Simulation summary

Q: What does r2SCAN0 give for Zr4ScSr23O32 (Cmmm)?
A: The calculated band gap is 0.00 eV.

Q: What does HSE06 give for AlCdCuTe3 (Cm)?
A: The net magnetic moment is 0.00 μB/atom.

Q: What does r²SCAN give for the Hf2N (120) surface (Pnnm)?
A: The work function is 3.93 eV.

Q: What does the RPA on formation and cohesion (on r2SCAN's orbitals) give for Zr8C4O (P-4m2) (remark: from hcp Zr)?
A: The formation energy by the RPA is -1.06 eV per atom.

Task: estimate the HSEsol result for Al7MnAg8Te16 (I-4).
Answer: formation energy -0.44 eV/atom

Task: estimate the r²SCAN result for the SnLa2Te (001) surface (C2/c).
Answer: surface energy 0.55 J/m2

Task: estimate the r²SCAN result for the (001) surface of Rb3Sn4 (Immm).
Answer: adsorption energy of whole H2O in r2SCAN -0.57 eV

Q: What does r²SCAN give for Ti2BN (Cmcm) (elements: metals)?
A: The energy of the cheapest swap of two unlike atoms is 6.90 eV.

Q: What does HSE06 give for ZrTeSe (P21/m) (remark: without spin-orbit coupling)?
A: The calculated band gap is 0.15 eV.

Task: estimate the HSE06 result for BaPbBi4Nb4O18 (Amm2).
Answer: calculated least direct gap 3.42 eV

Task: estimate the r²SCAN result for the (114) surface of MgAg2Au (I4/mmm).
Answer: surface energy 1.05 J/m2

Q: What does r²SCAN give for the Pt5GdSb (01-12) surface (R-3)?
A: The surface energy is 1.44 J/m2.

Task: estimate the r²SCAN result for Ni6La12Ca (Im-3).
Answer: surface energy of the lowest termination of the easiest face 0.65 J/m²

Q: What does r2SCAN+rVV10 give for Ga2Rb2Se3 (C2/m)?
A: The elongation of the equilibrium shape is 1.15, the flatness of the equilibrium shape is 1.02, the share of the equilibrium shape on its main form of face is 53 %, the mean surface energy of the equilibrium shape is 0.36 J/m², the formation energy of a 5 nm particle is -0.976 eV per atom and the sphericity of the equilibrium shape is 0.863.

Q: What does HSE06 give for MoLiRbO4 (Cc)?
A: The calculated least direct gap is 6.16 eV.

Task: estimate the r2SCAN+rVV10 result for BiS2 (C2/m).
Answer: density 6.29 g/cm³, energy above competing phases 10 meV/atom and cohesive energy 3.24 eV/atom